With r²SCAN, we obtain for Zn2Si2PAs3 in C2 (+2% biaxial strain in the (001) plane) an energy difference ΔE with respect to the unstrained lattice of 8.077 meV/atom and a ⟨σ$_{∥}$⟩ (tension positive) of 3.037 GPa.
With GGA-PBEsol, we obtain for cubic O$_{6}$Ra$_{2}$SnZr in Fm$\bar{3}$m, #225 (biaxial ε$_{∥}$ = +2%, (001) plane) an energy difference ΔE with respect to the unstrained lattice of 10.71 meV/atom and a ⟨σ$_{∥}$⟩ (tension positive) of 5.604 GPa.
Calculations on SO3 in P21/c (+1.5% biaxial strain in the (001) plane) with r²SCAN+D3(BJ) yield an energy difference ΔE with respect to the unstrained lattice of 0.867 meV/atom and a ⟨σ$_{∥}$⟩ (tension positive) of 0.680 GPa.
Calculations on Rb2HgGeSe4 in I-42m (-1.5% biaxial strain in the (100) plane, other dimensions held) with PET-OMat-S (machine-learned potential) yield an energy difference ΔE with respect to the unstrained lattice of 2.327 meV/atom and a ⟨σ$_{∥}$⟩ (tension positive) of -0.818 GPa.
Calculations on tetragonal CuFSrTe in P4/nmm, #129 (under uniaxial strain of +2.4% in the [100] direction, other dimensions fixed) with LDA yield an energy difference ΔE with respect to the unstrained lattice of 3.779 meV/atom and a σ$_{uniaxial}$ (tensile > 0) of 2.941 GPa.
Calculations on CdHgZn2Te4 in Cm (+2% uniaxial strain along [100]) with r²SCAN yield an energy difference ΔE with respect to the unstrained lattice of 2.416 meV/atom and a σ$_{uniaxial}$ (tensile > 0) of 1.222 GPa.
With MACE-MPA-0 (machine-learned potential), we obtain for rhombohedral Pd$_{3}$Si$_{2}$ in R$\bar{3}$m, #166 (biaxial ε$_{∥}$ = +1.2%, (0001) plane) an energy difference ΔE with respect to the unstrained lattice of 1.699 meV/atom and a ⟨σ$_{∥}$⟩ (tension positive) of 1.502 GPa.
With GGA-PBEsol, we obtain for Ge4Sn2S4TeSe in Cm (-0.5% biaxial strain in the (001) plane) an energy difference ΔE with respect to the unstrained lattice of 0.383 meV/atom and a ⟨σ$_{∥}$⟩ (tension positive) of -0.559 GPa.
Calculations on monoclinic C$_{3}$GeSi$_{2}$ in Cm, #8 (under biaxial strain of +2% in the (001) plane, other dimensions fixed) with vdW-DF2 yield an energy difference ΔE with respect to the unstrained lattice of 11.82 meV/atom and a ⟨σ$_{∥}$⟩ (tension positive) of 7.606 GPa.
With PET-OMat-S (machine-learned potential), we obtain for KLa2NbO6 in C2/m (+3% biaxial strain in the (010) plane, other dimensions held) an energy difference ΔE with respect to the unstrained lattice of 15.43 meV/atom and a ⟨σ$_{∥}$⟩ (tension positive) of 4.446 GPa.
With MACE-MPA-0 (machine-learned potential), we obtain for Ca2AuGa3 in Cm (-2.4% uniaxial strain along [001], other dimensions held) an energy difference ΔE with respect to the unstrained lattice of 2.958 meV/atom and a σ$_{uniaxial}$ (tensile > 0) of -1.861 GPa.
With r²SCAN, we obtain for tetragonal Al$_{2}$As$_{2}$GaSb in I$\bar{4}$m2, #119 (under uniaxial strain of +0.75% in the [100] direction) an energy difference ΔE with respect to the unstrained lattice of 0.432 meV/atom and a σ$_{uniaxial}$ (tensile > 0) of 0.776 GPa.
Calculations on monoclinic Hg$_{2}$MgS$_{3}$ in Cc, #9 (under uniaxial strain of +3.6% in the [010] direction) with r²SCAN yield an energy difference ΔE with respect to the unstrained lattice of 4.621 meV/atom and a σ$_{uniaxial}$ (tensile > 0) of 1.674 GPa.
Calculations on galena (PbS) in Fm-3m (+1% biaxial strain in the (111) plane) with PET-OMAD-S (machine-learned potential) yield an energy difference ΔE with respect to the unstrained lattice of 0.936 meV/atom and a ⟨σ$_{∥}$⟩ (tension positive) of 0.573 GPa.
Calculations on tetragonal Ag$_{4}$SbSn in P4/mmm, #123 (biaxial ε$_{∥}$ = +1%, (110) plane) with PET-MAD-S 1.6 (machine-learned potential) yield an energy difference ΔE with respect to the unstrained lattice of 1.122 meV/atom and a ⟨σ$_{∥}$⟩ (tension positive) of 0.891 GPa.
With MS0, we obtain for Ga4NP2As in I-42m (+5.4% shear strain between [110] and [001]) an energy difference ΔE with respect to the unstrained lattice of 12.90 meV/atom and a shearing stress of 4.253 GPa.